Sr$_2$MgO$_2$F$_2$ (I4/mmm, #139) | r²SCAN | average volume per atom 14 Å3/atom
KNaZn2P2 (Pmma) | r²SCAN+rVV10 | min. optical phonon freq. 63 cm⁻¹ | highest phonon frequency at Γ with the non-analytical term correction 389 cm⁻¹ | in-phase vibration frequency of Na and its periodic replicas 121 cm⁻¹
Cs$_2$ZrI$_6$ (Fm-3m, #225) | HSE | calculated electronic band gap 2.6 eV
CaF2-type UN$_2$ | r²SCAN | total magnetic moment per atom 0.0 Bohr magnetons per atom
LiNiF$_6$ (R-3, #148) | r²SCAN+U | maximum local moment m$_{max}$ 0.14 μB | magnetic polarization J 0.14 T | magnitude of the spin polarization at the Fermi level 100 % | energy change from FM to the most stable non-FM ordering 113 meV per magnetic atom
LaIO4 (Pc) | HSE | calculated E$_g$^dir 3.35 eV
Cs2TiS3 (Cmcm) | r²SCAN+rVV10 | calculated E$_g$^dir 1.53 eV
Cd$_2$SeCl$_2$ (P3m1, #156) | r²SCAN+D4 | total magnetic moment per atom 0.0 Bohr magnetons per atom
RaPdN$_2$ (P2/m, #10) | r²SCAN | maximum zone-center phonon frequency without the nonanalytic correction 1379 cm⁻¹
Fe4GaB4 (Immm) | r²SCAN | rigidity modulus 129.7 GPa | tensile modulus 327 GPa
Nb$_3$Mo$_3$SnSi (R3, #146) | r²SCAN+rVV10 | width of the spectral range with hyperbolic behavior 0.00 eV | chroma √(a*² + b*²) 2 | L* 81 | a* (+ red, − green) 0.00 | yellowness (b*) 2 | minimum plasma frequency over polarization directions 3.02 eV
CaLa$_5$Al$_2$ (Amm2, #38) | r²SCAN | heat of formation -0.2 eV atom⁻¹
montroydite (HgO) (Pnma) | the Wannier-Mott model (on r²SCAN's masses and permittivity) | exciton binding energy E$_b$ (Wannier–Mott model) 0.188 eV | effective Bohr radius of the Mott-Wannier exciton 6.8 angstrom
BaAu$_2$S$_8$O$_{28}$ (C2, #5) | r²SCAN+rVV10 | total magnetic moment per atom 0.0 Bohr magnetons per atom
wolframite InTaO4 (P2/c) | HSE | calculated electronic band gap 5.3 eV
AgYOS (P4/nmm, #129) | r²SCAN+rVV10 (remark: without LO-TO splitting) | ω$_{max}$(Γ) 529 cm⁻¹
Y$_2$Ti$_3$MoO$_{12}$ (P2$_1$, #4) | r²SCAN | total (electronic + ionic) dielectric constant 59
Ba$_2$CuAsF$_2$ (R3m, #160) | r²SCAN | heat of formation -2.5 eV atom⁻¹
Ba$_2$Cd (I4/mmm, #139) | GGA-PBEsol | clean-limit coherence length 1707 nm | product λ⟨ω²⟩ of EPC constant and mean square phonon frequency 25 meV² | λ$_L$ (clean limit) 68 nm | ω$_{log}$ 6.7 meV | depairing current density J$_d$ of the defect-free crystal 1 MA/cm²
ScI3Cl2 (C2/m) | r²SCAN+rVV10 | crystal density 3.57 g/cm^3 | ΔE vs. competing phases 102 meV/atom | atomisation energy per atom 3.20 eV atom⁻¹
LuAgSe2 (R-3m) | an optimally tuned hybrid (PBE-based) | SR exact-exchange weight from optimal tuning 31.0 % | spread of the Wannier function used for tuning 2.65 Å²
AuCrSeS (R3m, #160) | r²SCAN | maximum local moment m$_{max}$ 2.79 μB | magnetic polarization J 0.00 T | energy change from FM to the most stable non-FM ordering -3.5 meV per magnetic atom
Sc$_3$Ni$_{15}$Rh$_5$P$_6$ (R3m, #160) | r²SCAN | total magnetic moment per atom 0.0 Bohr magnetons per atom
Si$_2$SBr$_2$ (Cmcm, #63) | an independent-particle absorption spectrum (r²SCAN+rVV10, shifted to HSE06's gap) | electronic contribution to the relative permittivity at the independent-particle level 4.70 | calculated optical absorption edge minus bandgap 0.10 eV
CuHg4Se5 (I-4m2) | r²SCAN+rVV10 | crystal density 7.79 g/cm^3 | ΔE vs. competing phases 43 meV/atom | atomisation energy per atom 2.25 eV atom⁻¹ | DOS(E$_F$) 0.36 per eV per atom
Ti$_2$NbSb (Ama2, #40) | r²SCAN | maximum local moment m$_{max}$ 0.70 μB | magnetic polarization J 0.27 T | magnitude of the spin polarization at the Fermi level 19 % | energy change from FM to the most stable non-FM ordering 10 meV per magnetic atom
NaMn2O4 (P2/m) | r²SCAN+U | crystal density 3.82 g/cm^3
Li$_3$NbOCl$_5$ (P2/m, #10) | r²SCAN+rVV10 | crystal density 2.77 g/cm^3 | ΔE vs. competing phases 40 meV/atom | atomisation energy per atom 4.19 eV atom⁻¹
NbSe$_2$I$_2$ (P-1, #2) | r²SCAN+rVV10 | CBM effective mass 1.20 m_e
Hf$_2$TcPd (Fm-3m, #225) | GGA-PBEsol | crystal density 13.57 g/cm^3 | DOS(E$_F$) 0.69 per eV per atom
K$_3$Ti$_2$O$_4$F$_3$ (Fmm2, #42) | r²SCAN | high-frequency dielectric constant 3.53
RbLuF4 (Pmma) | r²SCAN | heat of formation -3.9 eV atom⁻¹